GGA-PBEsol run on W₂Ir₃Co₃ (space group #38) finished: net spin moment of the cell = 4.616 μB, largest spin moment on one atom = 0.501 μB
GGA-PBEsol run on zinc-blende InAs (space group F-43m), W substituting for In, 1 in 16 (remark: doubtful) finished: net spin moment of the cell = 1.074 μB, largest spin moment on one atom = 0.542 μB
r²SCAN run on La₂CoPtO₆ (space group #14), neutral V_{La} center, 40-atom cell finished: net spin moment of the cell = 15 μB, largest spin moment on one atom = 2.822 μB
GGA-PBEsol run on ZnIn₂TiO₆ (space group #146), neutral V_{In} center (site 2 of 2), 40-atom cell finished: net spin moment of the cell = 3 μB, largest spin moment on one atom = 0.361 μB
LDA run on Se2F (space group P1), Cl substituting for Se (site 4 of 4), 4.17% Cl finished: net spin moment of the cell = 1 μB, largest spin moment on one atom = 0.505 μB
r²SCAN run on SiC₂N₄ (space group #224), Co_{C} center, 1 in 16 finished: net spin moment of the cell = 1 μB, largest spin moment on one atom = 0.882 μB
r²SCAN run on Ni3AuC (space group Pm-3m), Ga substituting for Au, 1 in 8 (remark: doubtful) finished: net spin moment of the cell = 3.501 μB
TASK run on LiHFeAsO₅ (space group #2), Pb_{Li} center, 1 in 4 (remark: not the ground state) finished: net spin moment of the cell = 19 μB, largest spin moment on one atom = 4.251 μB
GGA-PBEsol run on CuAu-ordered CuInS2 (space group P-4m2), Mo substituting for In, 1 in 8 finished: net spin moment of the cell = 1 μB, largest spin moment on one atom = 0.603 μB
GGA-PBEsol run on Hg₃ZnSeTe₃ (space group #160), Sb_{Te} center (next to 4 Hg), 1 in 12 (remark: doubtful: the moment doesn't fit the electron count, so bands are partly filled on this k-mesh) finished: net spin moment of the cell = 0.606 μB, largest spin moment on one atom = 0.076 μB
vdW-DF-cx run on Tl2CdMnF6 (space group Fm-3m), neutral Mn-on-Tl antisite, 30-atom cell finished: net spin moment of the cell = 19 μB, largest spin moment on one atom = 4.556 μB
LDA run on Li₂MnBr₄ (space group #65), Cd_{Li} center, 1 in 8 (remark: doubtful) finished: net spin moment of the cell = 19.1 μB
GGA-PBEsol run on ordered Ga₀.₂₅Al₀.₇₅N (space group #115), neutral V_{Al} center (site 2 of 2), 32-atom cell finished: net spin moment of the cell = 1 μB, largest spin moment on one atom = 0.363 μB
r²SCAN run on Ruddlesden-Popper barium orthostannate (space group #139), P_{O} center (next to 2 Sn), 1 in 20 finished: net spin moment of the cell = 1 μB, largest spin moment on one atom = 0.455 μB
r²SCAN run on MgAl₄O₇ (space group #15), neutral V_{Al} center (site 1 of 2), 48-atom cell finished: net spin moment of the cell = 3 μB, largest spin moment on one atom = 0.731 μB
GGA-PBEsol run on InAl3P4 (space group R3m), Cd substituting for In, 1 in 4 (remark: doubtful: the moment doesn't fit the electron count, so bands are partly filled on this k-mesh) finished: net spin moment of the cell = 0.556 μB, largest spin moment on one atom = 0.089 μB
r²SCAN run on Rb₂HgO₂ (space group #139), Li_{Hg} center, 1 in 9 finished: net spin moment of the cell = 1 μB, largest spin moment on one atom = 0.396 μB
rVV10 run on W3Se2Te4 (space group P-6m2), P substituting for Te (site 1 of 2), 1 in 16 (remark: doubtful) finished: net spin moment of the cell = 0.108 μB, largest spin moment on one atom = 0.015 μB
PBEsol+SOC run on wurtzite boron nitride, Cu on the B site, 1 in 24 finished: net spin moment of the cell = 1.999 μB, largest spin moment on one atom = 0.703 μB, largest orbital moment on one atom, in size = 0.080 μB
r²SCAN run on Cs₂Pd₂CoS₄ (space group #69), neutral V_{Co} center, 36-atom cell finished: net spin moment of the cell = 5 μB, largest spin moment on one atom = 1.699 μB
HSE run on Li₂HgBr₄ (space group #111), Ga_{Hg} center, 1 in 4 (remark: doubtful) finished: net spin moment of the cell = 0.500 μB, largest spin moment on one atom = 0.094 μB
r²SCAN run on ordered In₀.₂Al₀.₈N (space group #44), neutral V_{In} center, 50-atom cell finished: net spin moment of the cell = 3 μB, largest spin moment on one atom = 0.610 μB
r²SCAN run on CaMnF₆ (space group #149), La_{Ca} center, 1 in 6 finished: net spin moment of the cell = 19 μB, largest spin moment on one atom = 2.727 μB
r²SCAN run on ScZnCrO₄ (space group #74), neutral Zn_{Cr} center, 28-atom cell (remark: doubtful: the moment doesn't fit the electron count, so bands are partly filled on this k-mesh) finished: net spin moment of the cell = 2.438 μB, largest spin moment on one atom = 2.531 μB
TM run on stannite Cu₂CdGeTe₄, Ni_{Cu} center, 1 in 8 (remark: doubtful) finished: net spin moment of the cell = 0.407 μB, largest spin moment on one atom = 0.276 μB
HSEsol run on Al₂BP₂As (space group #119), Ge_{B} center, 1 in 5 (remark: doubtful) finished: net spin moment of the cell = 0.023 μB, largest spin moment on one atom = 0.001 μB
r²SCAN run on Cs₂MnF₅ (space group #123), Cd_{Mn} center, 1 in 4 (remark: not the ground state) finished: net spin moment of the cell = 11 μB, largest spin moment on one atom = 3.296 μB
GGA-PBEsol run on Cs2RbGaF6 (space group Fm-3m), O substituting for F, 1 in 18 finished: net spin moment of the cell = 1 μB, largest spin moment on one atom = 0.807 μB
r2SCAN+D3(BJ)-ATM run on FrAuCl₃ (space group #139), Te_{Cl} center (site 1 of 2), 1 in 24 finished: net spin moment of the cell = 1 μB, largest spin moment on one atom = 0.474 μB
r²SCAN run on MnFe₉CoPt (space group #99), Ag_{Fe} center (site 2 of 6), 1 in 18 (remark: doubtful) finished: net spin moment of the cell = 59.85 μB
PBEsol+SOC run on YGe₂TaO₈ (space group #82), neutral V_{Ge} center (site 2 of 2), 24-atom cell finished: net spin moment of the cell = 3.999 μB, largest spin moment on one atom = 0.612 μB, largest orbital moment on one atom, in size = 0.006 μB
r2SCAN+D3(BJ)-ATM run on MgHfO₃ (magnesium hafnate) (space group #148), neutral Mg_{Hf} center, 70-atom cell finished: net spin moment of the cell = 2 μB, largest spin moment on one atom = 0.384 μB